Compound  Case  Method  Average nearest-neighbor distance ⟨dNN⟩ [Å]  Thickness between the outermost atoms [Å]  Lattice parameter along the a axis [Å]  Mean distance between the tin site and the 4 closest atoms [Å]
SnCrTe3  two-dimensional crystal  GGA-PBEsol  2.737  3.429  6.961  2.775